{"formula": "bare Ru(0001)", "case": "reaction [C2H5O]* + HfI4 → I* + [C2H5O]HfI3 at a full inhibitor layer of ethanol (bound by EtOH → C2H5O* + ½ H2; 5.7 per nm²), less one molecule per cell,, 1.57 nm² cell", "xc": "optB88-vdW//r2SCAN+rVV10", "remark": "not checked against measurements", "energy change of reaction from isolated reactants to adsorbed products [eV]": -2.50}
{"formula": "the reaction CH3CHO* → CH2CHO* + H* on Mo(110)", "xc": "r2SCAN+rVV10//rev-vdW-DF2", "remark": "not checked against measurements", "ΔE of reaction with adsorbates at infinite separation [eV]": -0.55}
{"formula": "bare Cu(111)", "case": "reaction EtOH → OEt* + H* (by O-H scission; EtOH = ethanol), 0.88 nm² cell", "xc": "optB88-vdW//r2SCAN+rVV10", "remark": "not checked against measurements", "reaction energy from the separated reactants to the adsorbed products, with the surface annealed [eV]": -0.50}
{"formula": "W(110) (clean surface)", "case": "reaction [C4H10O3P]* + Mo(PhEt)2 → [C4H10O3P]Mo(PhEt)* + PhEt (Mo(PhEt)2 = bis(ethylbenzene)molybdenum) at a full inhibitor layer of butylphosphonic acid (bound by BuPO3H2 → PC4H10O3* + ½ H2; 5.4 per nm²), less one molecule per cell,, 1.48 nm² cell", "xc": "optB88-vdW//r2SCAN+rVV10", "remark": "not checked against measurements; the reference layer relaxed to a lower form", "ΔE_r for non-interacting reactants going to non-interacting products [eV]": 2.18}
{"formula": "amorphous Al2O3 film surface with an areal OH density of 7.2/nm²", "case": "reaction CHO2* + H* → H2 + CO2* at a full inhibitor layer of HCOOH (bound by HCOOH + OH* → CHO2* + H2O; 4.5 per nm²), 1.11 nm² cell", "xc": "HSE06-D3(BJ)//r2SCAN+rVV10", "remark": "r2SCAN+rVV10 missed its lab check on layers' densities and losses; a product that is written as adsorbed lies loose; one patch of a glass that a learned potential made; other bonds change too; the initial surface has a lower form; the slab has a lower form", "ΔE_rxn to the separated products [eV]": 1.13}
{"formula": "AlCl2I(ads) → AlClI(ads) + Cl(ads) on Al-terminated Al3Ta(110)", "xc": "RPBE//rev-vdW-DF2", "remark": "this method puts whole depositions too far uphill", "ΔE of reaction with adsorbates at infinite separation [eV]": 0.34}
{"formula": "model SiOCH: methylated a-SiO2, 2.8 Si-CH3 nm⁻², 1.4 OH nm⁻²", "case": "reaction O-H* + hexyne → O-(hexyne·H)* (hexyne = 3-hexyne), 1.45 nm² cell", "xc": "rev-vdW-DF2//r2SCAN+rVV10", "remark": "not checked against measurements; one patch of a glass that a learned potential made; the slab may have a lower form", "energy change of reaction from isolated reactants to adsorbed products [eV]": -1.56}
{"formula": "Cl atom transfer from adsorbed SiClCH3 to the Si-terminated C54-TiSi2(111) surface, leaving SiCH3*", "xc": "optB88-vdW//rev-vdW-DF2", "remark": "not checked against measurements", "ΔE of reaction with adsorbates at infinite separation [eV]": 0.21}
{"formula": "dissociation of adsorbed SiClF2 into adsorbed SiF2 and Cl on the Ni/Si-terminated NiSi(111) surface", "xc": "RPBE//rev-vdW-DF2", "remark": "not checked against measurements", "ΔE of reaction with adsorbates at infinite separation [eV]": -0.42}
{"formula": "the reaction Mo((CH3)3CNH)((CH3)3CN)(NH3)* → Mo((CH3)3CNH)((CH3)3CN)(NH2)* + H* on Mo/N-terminated β-Mo2N(001)", "xc": "RPBE//rev-vdW-DF2", "remark": "this method puts whole depositions too far uphill; the program warned about an electronic state", "ΔE of reaction with adsorbates at infinite separation [eV]": -0.31}
{"formula": "H/Si(001)-(2×1), H-covered everywhere but the reaction site", "case": "reaction Cl* + H* → HCl(g) (recombinative desorption) at the two atoms of one dimer (Si-Cl and Ge-H), 2.36 nm² cell", "xc": "ωB97M-V//r2SCAN+rVV10 with a CCSD(T) cluster correction", "remark": "not checked against measurements", "reaction energy to the separated products [eV]": 2.70}
{"formula": "reaction Al(N(CH3)2)3* + TiCpCl3* → Al(N(CH3)2)3Cl* + TiCpCl2* on Al-terminated γ-TiAl(110)", "xc": "RPBE//rev-vdW-DF2", "remark": "this method puts whole depositions too far uphill; may include the slab's own magnetism", "ΔE of reaction with adsorbates at infinite separation [eV]": -0.32}
{"formula": "reaction HCl* → Cl* + H* on Si-terminated CoSi2(111) precovered with 2.0 Co(Cp) per nm²", "case": "1.49 nm² cell", "xc": "r2SCAN+rVV10//rev-vdW-DF2", "remark": "not checked against measurements", "ΔE of reaction with adsorbates at infinite separation [eV]": -1.18}
{"formula": "reaction chd* → cyclo[CH2CHCHCHCHCH]* + H* on N/Ti-terminated TiN(100)", "case": "chd: 1,3-cyclohexadiene", "xc": "RPBE//rev-vdW-DF2", "remark": "not checked against measurements", "ΔE of reaction with adsorbates at infinite separation [eV]": 0.31}
{"formula": "Co(0001) (clean surface)", "case": "reaction [C2H3O2]* + MoCl5 → Cl* + [C2H3O2]MoCl4* at a full inhibitor layer of acetic acid (bound by AcOH → C2H3O2* + ½ H2; 6.8 per nm²), 1.47 nm² cell", "xc": "rev-vdW-DF2//r2SCAN+rVV10", "remark": "not checked against measurements; a chelated product may be lower; a product has no bond to the surface, and might desorb", "energy change of reaction from isolated reactants to adsorbed products [eV]": -1.74}
{"formula": "reaction CH3CH2OH* + F* → CH3CH2O* + HF* on the Ir(111) surface", "xc": "optB88-vdW//rev-vdW-DF2", "remark": "not checked against measurements", "ΔE of reaction with adsorbates at infinite separation [eV]": 0.22}
{"formula": "elementary step Co(CH2CHCH2)(CO)3* + H* → Co(CO)3* + CH3CHCH2* on Co/Si-terminated CoSi(100)", "xc": "r2SCAN+rVV10//rev-vdW-DF2", "remark": "this method puts whole depositions too far uphill; the energy of spin polarization is rev-vdW-DF2's; the slab's lower magnetic state isn't used", "ΔE of reaction with adsorbates at infinite separation [eV]": -1.74}
{"formula": "MoBr* + * → Mo* + Br* on Si-terminated Mo5Si3(110), with * a surface site", "xc": "RPBE//rev-vdW-DF2", "remark": "this method puts whole depositions too far uphill", "ΔE of reaction with adsorbates at infinite separation [eV]": 0.45}
{"formula": "amorphous HfO2 film surface with an areal OH density of 6.7/nm²", "case": "reaction OH* + Hhfac → hfac* + H2O (Hhfac = hexafluoroacetylacetone (enol)), 1.19 nm² cell", "xc": "HSE06-D3(BJ)//r2SCAN+rVV10", "remark": "not checked against measurements; one patch of a glass that a learned potential made", "overall energy change from isolated reactants to isolated products (with annealing of the surface) [eV]": -0.86}
{"formula": "the reaction WOF4* → WOF3* + F* on Si-terminated tetragonal WSi2(112)", "xc": "r2SCAN+rVV10//rev-vdW-DF2", "remark": "this method puts whole depositions too far uphill", "ΔE of reaction with adsorbates at infinite separation [eV]": -2.79}
{"formula": "reaction Ti(CH3CH(CH3)O)3(CH3C(CH3)O)* → Ti(CH3CH(CH3)O)3* + CH3C(CH3)O* on Al-terminated Al3Ti(110)", "xc": "r2SCAN+rVV10//rev-vdW-DF2", "remark": "this method puts whole depositions too far uphill", "ΔE of reaction with adsorbates at infinite separation [eV]": 0.67}
{"formula": "dissociation of Al(CH3CH(CH2)CH3)2Cl* into Al(CH3CH(CH2)CH3)2* and Cl* on Al/Ni-terminated NiAl(110)", "xc": "RPBE//rev-vdW-DF2", "remark": "this method puts whole depositions too far uphill", "ΔE of reaction with adsorbates at infinite separation [eV]": 0.18}
{"formula": "mixed-dimer (2×4) reconstruction of otherwise bare GaP(001)", "case": "reaction H* + H* → H2(g) (recombinative desorption) at the two atoms of one dimer (Ga-H and P-H), 2.36 nm² cell", "xc": "rev-vdW-DF2//r2SCAN+rVV10", "remark": "not checked against measurements; the surface rearranged as it relaxed", "reaction energy to the separated products [eV]": 0.40, "energy change of reaction up to the adsorbed products [eV]": 0.37, "desorption energy of the gaseous product [eV]": 0.04}
{"formula": "surface reaction CH3CHCHC_ads → CH2CHCHC_ads + H_ads on single-crystal Rh(211)", "xc": "RPBE//rev-vdW-DF2", "remark": "not checked against measurements", "ΔE of reaction with adsorbates at infinite separation [eV]": -0.16}